Computed values

NaBiF2Br2 in P4mm, #99, -1% biaxial strain in the (001) plane; SevenNet-l3i5 (machine-learned potential); lowest q = 0 optical phonon frequency ν$_{opt}$ (minus sign if imaginary) 20.92 cm-1